manganese substituting for cobalt at the Σ5 (310)[001] symmetric tilt grain boundary in fluorite CoSi2, solute coverage of one atom per 0.89 nm²
functional: RPBE
remark: not checked against measurements
segregation energy at the most stable site, relative to a substitutional site in bulk CoSi2 (negative = favorable segregation): -1.06 eV

B_Si at the coincidence-site-lattice interface between Si-terminated CoSi2(111) and bcc Ta(110), solute coverage 1 atom per 1.22 nm², 5:8 coincidence cell, 24.7° rotation, Ta strained 0.5% and -1.5%
functional: r2SCAN
remark: not checked against measurements; an idealized interface, with no sites tried inside the Ta
segregation energy at the most stable site, relative to a substitutional site in bulk CoSi2 (negative = favorable segregation): -1.45 eV